Crystal	Case	Functional	Remark	Mean initial-state O 1s binding-energy shift (relative to the same atoms without the defect) [eV]
amorphous In-Ga-Zn oxide (In:Ga:Zn = 1:1:4)	11 O atoms (those within 4 Å of the defect) at an O vacancy (charge +2; the missing O was bonded to 1 Ga and 3 Zn; nearest metals Zn at 1.8 Å, Zn at 2.3 Å, Zn at 2.3 Å, Ga at 2.3 Å and Ga at 3.2 Å)	DFT (r2SCAN)	not checked against measurements; a learned potential made the glass; includes a lasting rearrangement of the glass; without the cell's charged background, about 0.2 eV higher per unit of positive charge	0.00
amorphous InGaZnO4 (cooled at 3 K/ps)	11 non-hydroxyl O atoms (those within 4 Å of the defect) at interstitial H (charge -1; as a hydroxyl; nearest metals Ga at 2.4 Å, Ga at 2.5 Å, Zn at 2.5 Å, Ga at 2.8 Å and In at 2.8 Å)	DFT (r2SCAN)	not checked against measurements; a learned potential made the glass; the structure isn't a minimum in HSE06; metals trap two of the electrons, and in HSE06 such forms are almost never as stable as charge +1; includes a lasting rearrangement of the glass; without the cell's charged background, about 0.2 eV higher per unit of positive charge	-0.12
amorphous In-Ga-Zn oxide (In:Ga:Zn = 1:1:2)	12 non-hydroxyl O atoms (those within 4 Å of the defect) at interstitial H (charge -1; as a hydroxyl; nearest metals Zn at 2.6 Å, Zn at 2.6 Å, Ga at 2.6 Å, Ga at 2.6 Å and In at 2.9 Å)	DFT (r2SCAN)	not checked against measurements; a learned potential made the glass; metals trap two of the electrons, and in HSE06 such forms are almost never as stable as charge +1; includes a lasting rearrangement of the glass; without the cell's charged background, about 0.2 eV higher per unit of positive charge	-0.21
amorphous In-Ga-Zn-O (In:Ga:Zn = 3:1:2)	13 non-hydroxyl O atoms (those within 4 Å of the defect) at interstitial H (charge +1; as a hydroxyl; nearest metals Zn at 2.4 Å, In at 2.5 Å, Ga at 2.6 Å, Ga at 2.9 Å and In at 2.9 Å)	DFT (r2SCAN)	not checked against measurements; a learned potential made the glass; includes a lasting rearrangement of the glass; without the cell's charged background, about 0.2 eV higher per unit of positive charge	-0.08